DFT results

DFT (PBEsol) predicts that TiAl₂GaO₆ in R3 has a net moment of 0.1 μB/atom.

DFT (PBEsol) predicts that a (110) film of FePt (about 8 Å thick, with Co for the outermost Fe) has a net moment of 1.4 μB/atom.

r2SCAN meta-GGA predicts that WC-type VC(112̄0) (film thickness 8.4 Å) has a net moment of 0.3 μB/atom.

WC gives Fe₅Co₄Ni(110) in P4/mmm (film thickness 4.0 Å) (remark: doubtful) a net moment of 2.1 μB/atom.

DFT (PBE) gives PtCoCuNi₅ in I2₁2₁2₁ a net moment of 0.6 μB/atom.

DFT-LDA predicts that a 2D sheet of FeNi₃I₄Br₄ has a net moment of 0.8 μB/atom.

DFT (PBEsol) predicts that the (100) surface of CoAg2Cu in Ama2 (6.5 Å film) has a net moment of 0.4 μB/atom.

DFT (PBEsol) predicts that a (010)-oriented slab of Fe₂Co (parent-cubic {110} orientation, thickness of about 8 Å, with replacement of the outermost iron by manganese) has a net moment of 2.3 μB/atom.

r2SCAN meta-GGA gives TiVO₄(100) in Pmn2₁ (film thickness 8.7 Å) a net moment of 0.2 μB/atom.

DFT (PBEsol) predicts that Fe₂PtNi(110) in Pmmm (film thickness 4.2 Å) has a net moment of 1.8 μB/atom.

DFT (PBEsol) gives B2 FeAl(110) (film thickness 8.1 Å) a net moment of 0.7 μB/atom.

DFT (PBE) gives W₂MoCrN₄(010) in Cm (film thickness 4.2 Å) a net moment of 0.1 μB/atom.

rev-vdW-DF2 gives a sheet of MnFeP2S6 in C2 (2 layers) a net moment of 0.8 μB/atom.

rVV10 predicts that a 2D sheet of SnMgTiTe₄ in R3m (1 monolayer) has a net moment of 0.1 μB/atom.

DFT (PBEsol) predicts that Fe₂Co₂PdPtMn₂ in R3m has a net moment of 2.1 μB/atom.

DFT (PBEsol) gives MnCoNi₂(110) in Pmmm (film thickness 4.1 Å) (remark: not the ground state; doubtful) a net moment of 1.7 μB/atom.